{"compound": "ordered Li3Sb0.5As0.5", "space_group": "R-3m, #166", "system": "neutral As vacancy (VAs), 32 atoms per supercell", "method": "DFT-PBEsol", "mean outward relaxation of the nearest neighbours around the defect [Å]": -0.002, "maximum change in position of a host atom [Å]": 0.137}
{"compound": "ordered ZnSn0.5Ge0.5O3", "space_group": "R3, #146", "system": "neutral Ge-on-Zn antisite defect (GeZn) (site 2 of 2), 40-atom supercell, referenced to the pure elements", "method": "PBE+rVV10L", "remark": "doubtful: it includes the strain energy of another functional's geometry", "formation energy E_f [eV]": 1.90}
{"compound": "Hg2P3Cl", "space_group": "C2/c, #15", "system": "(001) slab, 7.5 Å thick", "method": "DFT-PBE", "remark": "doubtful: it includes the strain energy of another functional's geometry", "surface energy [J m⁻²]": 0.66}
{"compound": "ordered Hg0.5Zn0.5S", "space_group": "P3m1, #156", "method": "SevenNet-0 (machine-learned potential)", "arithmetic mean of the Voigt and Reuss shear moduli [GPa]": 18.48, "Hill-averaged Young's modulus [GPa]": 49.68, "elastic stiffness c11 [GPa]": 76.36, "elastic stiffness c12 [GPa]": 43.88, "elastic stiffness c13 [GPa]": 35.24, "elastic stiffness c33 [GPa]": 98.37}
{"compound": "epsilon-cobalt monosilicide", "system": "neutral Si vacancy (VSi), 32 atoms per supercell", "method": "DFT-PBE", "remark": "doubtful: the result may have an error that comes from the set-up or the analysis", "mean outward relaxation of the nearest neighbours around the defect [Å]": -0.018}
{"compound": "TaMoSe4", "space_group": "C2/m, #12", "method": "DFT (r2SCAN)", "remark": "doubtful", "density of states within about 0.4 eV of the Fermi energy [states/eV per atom]": 0.455}
{"compound": "PTaC2", "space_group": "R3m, #160", "system": "(11-20) slab, 6.1 Å thick", "method": "DFT-PBEsol", "remark": "doubtful: the cells may differ in a second way, such as a distortion that only some of them made, so their differences needn't come from the stated change", "surface energy [J m⁻²]": 1.51}
{"compound": "α-terbium metal", "method": "DFT-PBEsol", "density of states within about 0.2 eV of the Fermi energy [states/eV per atom]": 6.454, "mean magnitude of the group velocity on the Fermi surface [10⁵ m/s]": 0.766, "spin polarization ratio near the Fermi energy [%]": -74.88, "largest local magnetic moment (spin contribution) [μ_B]": 5.760, "experiment": "ordered moment 9.5 μB (hcp, for Tb, neutron diffraction)"}